First-principles data

Formula	Case	Method	Remark	Core-level Hf 4f7/2 binding energy (from the vacuum level of the adsorbate-free surface, calibrated to one measured line) [eV]
a-HfO₂ (6.7 F/nm²)	surface Hf atom (bonded to 6 O, and to O of the adsorbate; 3.9 Å below the adsorbate-free surface's top heavy atom) beside intact adsorbed HCOOH, coverage 0.84 per nm²	r2SCAN ΔSCF on r2SCAN+rVV10 geometries	its lab check passed, but had no case like this; one small patch, and a learned potential made the glass; the surface is metastable, as it has a lower form; its calibration, in a metal, may not carry over; at best metastable, as a reacted form is lower; a bond of the surface opens; less sure for a transition metal in a compound	22.45
GaN(101̄0) with one NH₂ on each surface Ga atom and one H on each surface N atom	Hf atom (bonded to 4 Cl, and to 2 N of the surface) of intact adsorbed HfCl4, coverage 1.01 per nm²	HSE06 ΔSCF on r2SCAN+rVV10 geometries	its lab check passed, but had no case like this; its calibration, in a metal, may not carry over; less sure for a transition metal in a compound	21.12